Cu3PSe4 (Pmn21), Co substituting for Cu (site 2 of 2), 1 in 12 by SevenNet-l3i5 (machine-learned potential) → ΔE_sub 0.39 eV
PbB4O7 (lead tetraborate) (Pmn2_1), substitutional S impurity at the O site (S(O)) (site 1 of 4), 1 in 28 by hybrid DFT (HSE06) → ΔE_sub 4.55 eV
AlPtNb6 (Pm-3), substitutional Ga impurity at the Al site (Ga(Al)), 1 in 4 by DFT-PBEsol → ΔE_sub -0.05 eV
AlRbC2O6 (R-3), substitutional Cd impurity at the Al site (Cd(Al)), 1 in 4 by DFT (LDA) (remark: doubtful: it includes the strain energy of another functional's geometry) → ΔE_sub 7.22 eV